When the aqueous cleavage of the Si-F bond of Si(OH)3-F by HO2⁻ (keeping its O-O bond) (with 3 extra explicit water molecules and 1 M etchant, via an associative route) is calculated with DLPNO-CCSD(T)/CBS//B3LYP-D4 plus ωB97M-V/SMD solvation (remark: this method missed its lab check; the change with temperature is unreliable), the log10 of the per-bond transition state theory rate in s⁻¹ at 80 °C in 1 M etchant is 7.9.

We ran LC-ωPBE-D3(BJ)/SMD//B3LYP-D4 on In–O bond cleavage in In(OH)₂(H₂O)-OIn(OH)₂(H₂O) (In₂O₃ cluster model) by HF₂⁻ and NH₄⁺ in aqueous solution (3 more waters included explicitly, 1 mol dm⁻³ etchant with its components already associated, metal first takes up the new ligand) (remark: this method missed its lab check; the change with temperature is unreliable; rough, as its top isn't a saddle; the metal has fewer neighbors than in many solids, so may react far more easily than its film; the metal may hold too few waters; ωB97M-V's barriers on metals are below measured ones; forms with a further bridge, which can be much lower, were left out) and found that its base-10 logarithm of the per-bond Eyring rate in s⁻¹ at 80 °C and a pre-associated etchant concentration of 1 mol L⁻¹ is 7.0.

We ran LC-ωPBE-D3(BJ)/SMD//B3LYP-D4 on the aqueous cleavage of the B-O bond of [B(OH)3-OSiH3]⁻ (a cluster model of borosilicate glass) by F⁻ (dissociative reaction path, 1 M etchant, 3 added explicit waters) (remark: this method missed its lab check; the change with temperature is unreliable; continuum solvation is poor at so high a charge) and found that its log10 of the per-bond transition state theory rate in s⁻¹ at 80 °C in 1 M etchant is 0.4.

When HF-mediated In–As bond scission in the InAs model cluster In(OH)₂(H₂O)-AsH₂ in water (extra explicit waters: 3, etchant: 1 M, path: new group binds to the metal first) is calculated with r2SCAN-D4/SMD//B3LYP-D4 (remark: this method missed its lab check; the change with temperature is unreliable; the metal has fewer neighbors than in many solids, so may react far more easily than its film; the metal may hold too few waters; ωB97M-V's barriers on metals are below measured ones), the log10 of the per-bond transition state theory rate in s⁻¹ at 80 °C in 1 M etchant is 0.0.

We ran PBE0-D3(BJ)/SMD//B3LYP-D4 on the aqueous cleavage of the Si-As bond of Si(OH)3-AsH2 (a cluster model of arsenic-doped silicon) by water (associative reaction in pure water with 3 more waters included explicitly) (remark: this method missed its lab check; the change with temperature is unreliable) and found that its log10(k_Eyring/s⁻¹) per bond at 80 °C in pure water is 0.8 and its log10(k_Eyring/s⁻¹) per bond at 160 °C in pure water is 1.8.

When the aqueous cleavage of the Ge-Ge bond of GeHF2-GeH3 (a cluster model of germanium) by F⁻ (3 further explicit waters, etchant at 1 mol/L, associative path) is calculated with r2SCAN-D4/SMD//B3LYP-D4 (remark: this method missed its lab check; the change with temperature is unreliable; B3LYP-D4 and ωB97M-V disagree, so the saddle may be misplaced; ωB97M-V's barriers for Ge and SiGe are far above those from measured etch rates), the log10 of the per-bond transition state theory rate in s⁻¹ at 80 °C in 1 M etchant is -5.6.

We ran r2SCAN-D4/SMD//B3LYP-D4 on F⁻-induced scission of the Ge-H bond of GeH(GeH₃)₂-H (a Ge model cluster) in water (direct reaction in 1 M etchant without forming an adduct, 3 extra explicit solvent waters) (remark: this method missed its lab check; the change with temperature is unreliable; ωB97M-V's barriers for Ge and SiGe are far above those from measured etch rates) and found that its log10 of the per-bond transition state theory rate in s⁻¹ at 80 °C in 1 M etchant is -11.7.

We ran PBE0-D3(BJ)/SMD//B3LYP-D4 on breaking of the Si–O bond in the SiO₂ model compound Si(OSiH₃)₃-OH by ethanoic acid under aqueous conditions (with 3 extra explicit water molecules and 1 M etchant, via an associative route) (remark: this method missed its lab check; the change with temperature is unreliable) and found that its log10 of the per-bond transition state theory rate in s⁻¹ at 80 °C in 1 M etchant is 0.6.

We ran r2SCAN-D4/SMD//B3LYP-D4 on Si–O bond scission in aqueous Si(OH)₃-OSiH₃, a molecular model of SiO₂, by H2O with the aid of NH₃ (with 3 extra explicit water molecules and 1 M etchant, via an associative route) (remark: this method missed its lab check; the change with temperature is unreliable) and found that its log10 of the per-bond transition state theory rate in s⁻¹ at 80 °C in 1 M etchant is 3.2.

When Si-N bond breaking by H2O (NH₃-assisted, aqueous, Si3N4 cluster model Si(OH)₃-NHSiH₃) (with 3 extra explicit water molecules and 1 M etchant, via an associative route) is calculated with LC-ωPBE-D3(BJ)/SMD//B3LYP-D4 (remark: this method missed its lab check; the change with temperature is unreliable; ωB97M-V's Si-N barriers are far below those from measured etch rates), the log10 of the per-bond transition state theory rate in s⁻¹ at 80 °C in 1 M etchant is 2.1.

When the aqueous cleavage of the Zn-O bond of Zn(OH)(H2O)2-OIn(OH)2(H2O) (a cluster model of an oxide of In, Ga, Zn or Sn, such as IGZO or ITO) by OH⁻ (3 further explicit waters, etchant at 1 mol/L, hydrolysis) is calculated with ωB97M-V/C-PCM//B3LYP-D4 (remark: this method missed its lab check; the change with temperature is unreliable; the metal has fewer neighbors than in many solids, so may react far more easily than its film; the metal may hold too few waters; ωB97M-V's barriers on metals are below measured ones; forms with a further bridge, which can be much lower, were left out), the log10 of the per-bond transition state theory rate in s⁻¹ at 80 °C in 1 M etchant is 4.7.

We ran ωB97M-V/C-PCM//B3LYP-D4 on the cleavage of the Si–C bond in Si(OH)F₂-CH₂SiH₃ (model cluster for SiC or SiCO) by aqueous OH⁻ (with 3 extra explicit water molecules and 1 M etchant, via an associative route) (remark: this method missed its lab check; the change with temperature is unreliable) and found that its log10 of the per-bond transition state theory rate in s⁻¹ at 80 °C in 1 M etchant is -5.3.

When the aqueous cleavage of the Si-N bond of Si(NHSiH3)2(NH2)-NH2 (a cluster model of silicon nitride) by F⁻ (3 further explicit waters, etchant at 1 mol/L, associative path) is calculated with PBE0-D3(BJ)/SMD//B3LYP-D4 (remark: this method missed its lab check; the change with temperature is unreliable; ωB97M-V's Si-N barriers are far below those from measured etch rates), the log10 of the per-bond transition state theory rate in s⁻¹ at 80 °C in 1 M etchant is 2.2.

We ran r2SCAN-D4/SMD//B3LYP-D4 on the breaking of the germanium-germanium bond in GeH₂(GeH₃)-GeH₃ (a molecular model of germanium) by the NH₂O⁻ ion in water (direct reaction in 1 M etchant without forming an adduct, 3 extra explicit solvent waters) (remark: this method missed its lab check; the change with temperature is unreliable; ωB97M-V's barriers for Ge and SiGe are far above those from measured etch rates) and found that its log10 of the per-bond transition state theory rate in s⁻¹ at 80 °C in 1 M etchant is -4.9.

We ran ωB97M-V/C-PCM//B3LYP-D4 on the aqueous cleavage of the Si-N bond of Si(OH)3-NH2 (a cluster model of silicon nitride) by water (no further explicit waters, etchant at 1 mol/L, associative path) (remark: this method missed its lab check; the change with temperature is unreliable; ωB97M-V's Si-N barriers are far below those from measured etch rates) and found that its log10(k_Eyring/s⁻¹) per bond at 80 °C in pure water is -2.4 and its log10(k_Eyring/s⁻¹) per bond at 160 °C in pure water is -0.4.

We ran DLPNO-CCSD(T)/CBS//B3LYP-D4 plus ωB97M-V/SMD solvation on Ge–H bond scission by OH⁻(aq) in the GeH(GeH₃)₂-H cluster model of germanium (no further explicit waters, etchant at 1 mol/L, direct path with no adduct) (remark: this method missed its lab check; the change with temperature is unreliable; rough, as its top isn't a saddle; with so few waters the separated reactants lie too high, so the etchant seems too reactive; ωB97M-V's barriers for Ge and SiGe are far above those from measured etch rates) and found that its log10 of the per-bond transition state theory rate in s⁻¹ at 80 °C in 1 M etchant is -1.1.